First-principles data

TaTiRu3 [Cmcm] / r²SCAN / lowest q = 0 optical phonon frequency ν<sub>opt</sub> (minus sign if imaginary) 76.89 cm-1
B<sub>4</sub>N<sub>2</sub>PAs [P3m1, trigonal] / r²SCAN / lowest q = 0 optical phonon frequency ν<sub>opt</sub> (minus sign if imaginary) 155.4 cm-1
TiPdAu2 [Pmmn] / MACE-MPA-0 (machine-learned potential) / lowest q = 0 optical phonon frequency ν<sub>opt</sub> (minus sign if imaginary) 64.12 cm-1
ruthenium titanium silicide (Ru<sub>5</sub>TiSi<sub>4</sub>) [P4/mmm, tetragonal] / SevenNet-l3i5 (machine-learned potential) / lowest q = 0 optical phonon frequency ν<sub>opt</sub> (minus sign if imaginary) 59.49 cm-1
AgHfVO5 [C2/c] / MACE-MPA-0+D3(BJ) (machine-learned potential) (remark: doubtful: it relaxed to a cell whose proportions differ from the given one's by over 8%) / lowest q = 0 optical phonon frequency ν<sub>opt</sub> (minus sign if imaginary) -69.77 cm-1
RhPt<sub>5</sub> intermetallic [C2/m, monoclinic], +1.2% uniaxial strain along [100] / r²SCAN / lowest q = 0 optical phonon frequency ν<sub>opt</sub> (minus sign if imaginary) 81.99 cm-1
potassium gold phosphide (K<sub>3</sub>Au<sub>3</sub>P<sub>2</sub>) [R-3m, rhombohedral] / GGA-PBEsol / lowest q = 0 optical phonon frequency ν<sub>opt</sub> (minus sign if imaginary) 45.01 cm-1
rutile-type ZrO<sub>2</sub> / GGA-PBEsol / lowest q = 0 optical phonon frequency ν<sub>opt</sub> (minus sign if imaginary) 111.6 cm-1 / direction-averaged lattice contribution to the thermal conductivity at 300 K 16.96 W/(m K) / κ<sub>lat</sub> ⊥ c at 300 K 15.14 W/(m K) / c-axis κ<sub>lat</sub> at 300 K 20.61 W/(m K) / directionally averaged lattice thermal conductivity at 300 K without isotope scattering 17.19 W/(m K) [measured: ZrO2 (phase not stated): thermal conductivity 2 W/(m K) (273 to 1473 K), thermal conductivity 0.0195 W/(cm K) (ceramic, 298 K), thermal conductivity 1.97 W/(m K) (crucible material)]
Hg<sub>3</sub>S<sub>2</sub>Se [P6<sub>3</sub>mc, hexagonal] / PET-MAD-S 1.6 (machine-learned potential) / lowest q = 0 optical phonon frequency ν<sub>opt</sub> (minus sign if imaginary) 15.77 cm-1
MgZnSSe [P6<sub>3</sub>mc, hexagonal], at 1 GPa / GGA-PBEsol / lowest q = 0 optical phonon frequency ν<sub>opt</sub> (minus sign if imaginary) 37.97 cm-1 / direction-averaged lattice contribution to the thermal conductivity at 300 K 11.84 W/(m K) / κ<sub>lat</sub> ⊥ c at 300 K 13.69 W/(m K) / c-axis κ<sub>lat</sub> at 300 K 8.151 W/(m K) / directionally averaged lattice thermal conductivity at 300 K without isotope scattering 12.32 W/(m K)
CdZn<sub>4</sub>STe<sub>4</sub> [I-4, tetragonal] / r²SCAN / lowest q = 0 optical phonon frequency ν<sub>opt</sub> (minus sign if imaginary) 58.23 cm-1
3R-WS2 [R3m] / MACE-MPA-0+D3(BJ) (machine-learned potential) / lowest q = 0 optical phonon frequency ν<sub>opt</sub> (minus sign if imaginary) 276.2 cm-1
Ga<sub>4</sub>PAs<sub>2</sub>Sb [P-4m2, tetragonal] / LDA / lowest q = 0 optical phonon frequency ν<sub>opt</sub> (minus sign if imaginary) 52.53 cm-1
GeSi<sub>9</sub> [R3m, rhombohedral] / r²SCAN / lowest q = 0 optical phonon frequency ν<sub>opt</sub> (minus sign if imaginary) 74.73 cm-1 / direction-averaged lattice contribution to the thermal conductivity at 300 K 76.57 W/(m K) / κ<sub>lat</sub> ⊥ c at 300 K 91.12 W/(m K) / c-axis κ<sub>lat</sub> at 300 K 47.47 W/(m K) / directionally averaged lattice thermal conductivity at 300 K without isotope scattering 84.45 W/(m K) [measured: Si0.9Ge0.1 (alloy, Fd-3m): thermal conductivity 10 W/(m K) (323 K, approximate value, thin film)]
La<sub>2</sub>Pd<sub>2</sub>PBiO<sub>2</sub> [P4mm, tetragonal] / GGA-PBEsol / lowest q = 0 optical phonon frequency ν<sub>opt</sub> (minus sign if imaginary) 45.81 cm-1
lutetium molybdenum nitride (LuMoN<sub>3</sub>) [Ama2, orthorhombic] / HSE / lowest q = 0 optical phonon frequency ν<sub>opt</sub> (minus sign if imaginary) 74.84 cm-1
Co<sub>2</sub>SbAsO<sub>2</sub> [P2<sub>1</sub>, monoclinic] / r²SCAN / lowest q = 0 optical phonon frequency ν<sub>opt</sub> (minus sign if imaginary) 131.3 cm-1
bismuth molybdenum nitride (BiMoN<sub>3</sub>) [Cmcm, orthorhombic], -1% biaxial strain in the (001) plane / HSE / lowest q = 0 optical phonon frequency ν<sub>opt</sub> (minus sign if imaginary) -41.51 cm-1
CsLiGeF<sub>6</sub> [P312, trigonal] / GGA-PBEsol / lowest q = 0 optical phonon frequency ν<sub>opt</sub> (minus sign if imaginary) 49.79 cm-1 / one-third of the trace of the high-frequency dielectric tensor 2.009 / polarization-averaged long-wavelength refractive index 1.417 / optical anisotropy Δn (n<sub>e</sub> − n<sub>o</sub>) 0.012
MnRhPtAl intermetallic [F-43m, cubic] / GGA-PBEsol / lowest q = 0 optical phonon frequency ν<sub>opt</sub> (minus sign if imaginary) 146.0 cm-1
sodium magnesium zinc arsenide (Na<sub>2</sub>MgZnAs<sub>2</sub>) [P-4m2, tetragonal] / PET-OMAD-S (machine-learned potential) / lowest q = 0 optical phonon frequency ν<sub>opt</sub> (minus sign if imaginary) 97.99 cm-1 / direction-averaged lattice contribution to the thermal conductivity at 300 K 2.001 W/(m K) / κ<sub>lat</sub> ⊥ c at 300 K 2.310 W/(m K) / c-axis κ<sub>lat</sub> at 300 K 1.381 W/(m K) / directionally averaged lattice thermal conductivity at 300 K without isotope scattering 2.010 W/(m K)
Au<sub>3</sub>Zn intermetallic [Pm-3m, cubic] / HSE / lowest q = 0 optical phonon frequency ν<sub>opt</sub> (minus sign if imaginary) 67.58 cm-1
NaLi<sub>2</sub>BrI<sub>2</sub> [I4/mmm, tetragonal] / r²SCAN / lowest q = 0 optical phonon frequency ν<sub>opt</sub> (minus sign if imaginary) 39.11 cm-1 / one-third of the trace of the high-frequency dielectric tensor 3.406 / polarization-averaged long-wavelength refractive index 1.845 / optical anisotropy Δn (n<sub>e</sub> − n<sub>o</sub>) -0.018
NaBiS2 [I41/amd] / GGA-PBEsol / lowest q = 0 optical phonon frequency ν<sub>opt</sub> (minus sign if imaginary) -49.82 cm-1